Computed values

We ran r2SCAN shifted to the HSE06 gap on chromium sesquiselenide in R-3c and found that its computed onset above band gap is 0.44 eV, its onset of direct absorption at 10 per μm is 1.32 eV, its direct absorption at 589 nm is 23 per μm and its efficiency of an ideal solar cell 0.5 μm thick by direct absorption is 10.1 %. When CsAu(NH3) in C2/c is calculated with r²SCAN, the field gradient Vzz (Cs) is -4.79 ×10²¹ V/m², the field gradient's asymmetry (Cs) is 0.78, the quadrupole coupling size (Cs) is 0.397 MHz, the highest NQR line (Cs) is 0.080 MHz, the field gradient Vzz (N) is -7.53 ×10²¹ V/m² and the field gradient's asymmetry (N) is 0.07. We ran r²SCAN on Sc2ZrZn6 in P6/mmm and found that its unscreened plasma energy of free electrons is 4.48 eV, its least unscreened plasma energy over polarisations is 3.70 eV, its lowest plasmon is 14.56 eV, its plasmonic quality −ε1/ε2 at 633 nm is 0.34, its sunlight absorbed by an opaque piece is 43 % and its daylight through a 10 nm film is 38 %. We ran r2SCAN+U on Cs2Zn3NpF12 in R-3m and found that its site moments (Np) is 2.58 μB. We ran r²SCAN on Na2W2O7 in Cmce and found that its nearest neighbours (W–O) is 1.74 Å and its nearest neighbours (Na–O) is 2.35 Å. We ran r²SCAN on LaNiRhAl2 in P4/nmm and found that its interband ε2 (3 eV) is 9.6 and its interband ε2 (5 eV) is 6.4. We ran r²SCAN on Au8Zn2Ga in C2/m (remark: metallic, and in good metals electrons carry most of the heat) and found that its bulk over shear modulus is 6.38, its longitudinal sound speed is 3.06 km/s, its transverse sound speed is 1.10 km/s, its mean sound speed is 1.25 km/s, its Debye temperature is 145 K and its minimum lattice thermal conductivity is 0.44 W/(m K). When ZnRuO4 in P2/c is calculated with r²SCAN, the mean Bader basin volume (Zn) is 8.5 Å³, the mean Bader basin volume (Ru) is 9.5 Å³ and the mean Bader basin volume (O) is 11.4 Å³. We ran r2SCAN+U on Ba3Fe2GaO9 in P-3m1 and found that its bulk modulus is 143 GPa. When CrO(PO4) in P-1 is calculated with r2SCAN+U, the bulk over shear modulus is 1.42, the longitudinal sound speed is 5.52 km/s, the transverse sound speed is 3.33 km/s, the mean sound speed is 3.68 km/s, the Debye temperature is 481 K and the minimum lattice thermal conductivity is 1.3 W/(m K). We ran r²SCAN on Hf9In2Ga in P4/mmm and found that its permittivity at 633 nm (ε1) is -9.0 and its permittivity at 633 nm (ε2) is 26. We ran r2SCAN+U on Ba2CoO4 in P21/c and found that its net moment is 0.00 μB per atom. When KV2SbO8 in Pnma is calculated with r²SCAN, the energy above hull is 0.0 meV/atom, the cohesive energy is 5.21 eV/atom, the density is 3.68 g/cm³ and the formation energy with spin-orbit coupling is -2.250 eV/atom. We ran r²SCAN on ordered LaMg0.5Zn1.5Ga2 in P-4m2 and found that its plasma frequency is 4.28 eV, its rms Fermi velocity is 6.92 ×10⁵ m/s, its resistivity times mean free path is 19.5 ×10⁻¹⁶ Ω m², its lowest plasma frequency is 3.73 eV, its highest plasma frequency is 4.53 eV and its resistivity times mean free path along best axis is 17.8 ×10⁻¹⁶ Ω m². When Mg2Ni2H5 in P4/mmm is calculated with r²SCAN, the interband ε2 (3 eV) is 7.1 and the interband ε2 (5 eV) is 4.3. We ran r²SCAN on Li4RhF7 in F-43m and found that its energy of formation is -2.70 eV per atom.